According to r2SCAN meta-GGA, Al₃Co₉Ti₄ [#123] has a shear modulus μ of 108 GPa and a tensile modulus of 268 GPa.
According to r2SCAN+rVV10, B₃CCu₆N₄ [#156] has a density of 6.58 g/cm³, a crystal binding energy relative to isolated atoms of 5.33 eV atom⁻¹ and a DOS at the Fermi level of 0.194 per eV per atom.
At the PET-OMATPES, in a cluster expansion on structures that the potential relaxed and DFT didn't level, CoTc₂TiV₂ [#164] (pair: Co Tc) shows a disordering temperature from a cluster expansion fitted to a machine-learning potential of 260 K, an onset temperature of the fully disordered phase (ML-potential cluster expansion) of 320 K, a cluster-expansion antisite content at 1000 K based on a machine-learning force field of 66.7 % and an E_ord (MLIP-CE) of 7 meV atom⁻¹.
According to r2SCAN meta-GGA, a (100) slab of PRhZn [#62] has a vacuum work function of 4.8 eV.
According to DFT (PBEsol), Ni₂RhSb₃Y₃ [#44] has a magnetic moment per atom of 0.0 Bohr magnetons per atom.
At the r2SCAN meta-GGA level, Ba₂In₃LaO₂Sc₄ [#139] shows a surface energy γ of the lowest-energy face in its most stable termination of 0.25 J/m² and a Φ (lowest-energy face, lowest-energy termination) of 1.72 eV.
According to r2SCAN meta-GGA, ordered Ba₀.₅Ca₀.₅Sn [#11] has a mean atomic volume of 35 Å³ per atom.
At the r2SCAN+rVV10 level, the (011) surface of IrPtB [Pnma] shows a vacuum work function of 5.4 eV.
At the r2SCAN meta-GGA level, Cu₃LiPt₅ [#162] shows a density of 15.67 g/cm³, an energy above the convex hull of competing phases of 13 meV atom⁻¹, a crystal binding energy relative to isolated atoms of 4.92 eV atom⁻¹ and a DOS at the Fermi level of 0.54 per eV per atom.
At the r2SCAN meta-GGA level, a (101̄1) slab of BiLi₁₂Nb₃O₁₆ [#160] shows a γ_surf of 0.9 J/m².
According to r2SCAN meta-GGA, the (001) surface of Ta3Ni4Be2Si2 [Immm] (no spin) has a γ_surf of 2.4 J/m².
At the r2SCAN meta-GGA level, CoNi₂Si₆ [#164] shows a density of 5.01 g/cm³, an energy above the convex hull of competing phases of -10 meV atom⁻¹, a crystal binding energy relative to isolated atoms of 5.08 eV atom⁻¹ and a DOS at the Fermi level of 0.12 per eV per atom.